Calculated properties

formula, case, theory, remark, result
α-cristobalite SiO2(101) with 4.9 single silanols per nm², "band of the O-H stretch of OH bonded to Zn (one mode per cell) at the reacting site before the step Zn-O-H* + Hf(NMe2)4 → Zn-O-Hf(NMe2)3* + HNMe2 (earlier: ZnMe2 binds at O-H and loses Me as CH4, then H2O replaces the grafted group's Me with OH, releasing CH4), 1.6 nm² cell", r2SCAN+rVV10, such values missed their lab check in r2SCAN+rVV10, harmonic wavenumber 3827 cm-1; anharmonic wavenumber (Morse estimate) 3640 cm-1; harmonic wavenumber with D in place of H 2786 cm-1
clean monoclinic HfO2(001), "ordered monolayer of the thiol C11H25NS (R-SH → RS* + H*, R = 11-aminoundecyl, H* on a surface anion)", BEEF-vdW on rev-vdW-DF2 geometries, this kind of calculation missed its lab check, packing density with the lowest energy per molecule (out of 2.53 and 3.79) 2.53 molecules/nm²